compound, system, theory, remark, result
SiO2(101) surface in the α-cristobalite phase with a silanol number of 4.9 OH/nm² (single silanols), "etch step (*O)2(*S)SiF + HF(g) + H2O(g) → (*O)2SiF2 + *SH + H2O(g) (HF breaking the Si-S back bond, with H2O as the proton's relay; S in place of one of the site's O neighbours), simulation cell of 1.63 nm²", HSE06-D3(BJ)//r²SCAN+rVV10, r2SCAN+rVV10 missed its lab check on barriers, "Ea (from the adsorbed state) 1.10 eV; transition-state energy minus the sum of the isolated reactant energies -0.15 eV; reverse activation energy relative to the adsorbed products 0.24 eV; effective activation energy Ea,eff (largest rise from any state to any subsequent state, desorption included) 1.29 eV"
hydrogen-passivated Si(100)-2×1 surface with one hydrogen atom on each dimer atom, "etch step (*Si)2(*SiH)CH + HCl(g) → (*Si)2CH2 + *SiHCl (HCl breaking the C-Si dimer bond; C in place of the reacting Si atom), simulation cell of 1.18 nm²", HSE06-D3(BJ)//r²SCAN+rVV10, r2SCAN+rVV10 missed its lab check on barriers, Ea (from the adsorbed state) 1.79 eV; transition-state energy minus the sum of the isolated reactant energies 1.51 eV; back-reaction barrier 3.39 eV; effective barrier (largest energy rise from an earlier to a later state along the pathway) 1.79 eV